compound  symmetry  system  experimental value  method  remark  result
ScAu2  I4/mmm  (110) surface  -  r2SCAN+rVV10  -  work function 4.33 eV
Hf2N2Po  P63/mmc  -  -  DFT (PBEsol)  -  net moment 0.00 μB/atom
4H-SiC, doped with 10^19.55 cm⁻³ Al, grown at 1700 °C with anion share 1 and 10^0 bar of hydrogen  -  -  -  VASP (PBEsol with hybrid band edges)  hydrogen from H2 or its compound with the anion, whichever gives it the lower chemical potential  log10 of the holes per cm³ 17.11; acceptor level 0.354 eV; log10 of the compensating charge per cm³ 16.72; supersaturation -0.0596 eV
LaRu$_3$B$_2$  P6/mmm, #191  -  -  r2SCAN meta-GGA  -  density 9.46 g/cm³; cohesive energy 6.31 eV/atom; states at Fermi level 0.616 per eV per atom
PrMgGa  P-62m, #189  (0001) facet  -  r2SCAN meta-GGA  -  surface energy 1.23 J/m2
K$_2$BaO$_2$  P-3m1, #164  -  -  r2SCAN+rVV10  -  density 3.96 g/cm³; energy above competing phases 40 meV/atom; cohesive energy 3.77 eV/atom
Pd$_2$PtSn$_3$  P6$_3$/mmc, #194  -  -  r2SCAN meta-GGA  -  energy of formation -0.53 eV/atom
HfZr2  Cmcm  (010) surface  -  r2SCAN meta-GGA  -  work function 3.78 eV
NaCuH2  I-42d  -  -  HSE06 hybrid DFT  -  calculated least direct gap 3.90 eV
Ba3(PO4)2  R-3m  -  -  r2SCAN meta-GGA  -  electronic permittivity by r2SCAN 3.11
HS–Si–Si(CH2)–CH3 dimers at +2% strain  -  -  -  r2SCAN ΔSCF with a full core hole  -  Si 2p shift of the right atom 0.32 eV
full-Heusler Co$_2$HfGa  -  -  saturation moment per atom = 0.135 μB (at 4.2 or 5 K)  r2SCAN meta-GGA  -  net moment 0.00 μB/atom
GaSb under +0.6% strain  -  -  -  DFT (PBEsol)  -  energy above the binaries 0.0 meV per atom
CuAsO$_4$  C2/c, #15  -  -  r2SCAN+rVV10  -  volume 13.0 Å³/atom
cesium stannate (Cs$_2$SnO$_3$)  Cmcm, #63  (311) facet  -  vdW-DF-cx  -  surface energy 0.49 J/m2
Cl/Ge$_1$Si$_1$/H with 0.5% tensile strain and electron doping of 1.5×10¹³ cm⁻²  -  -  -  Quantum ESPRESSO (PBE, charged gate)  -  Stark shift of the gap 43 meV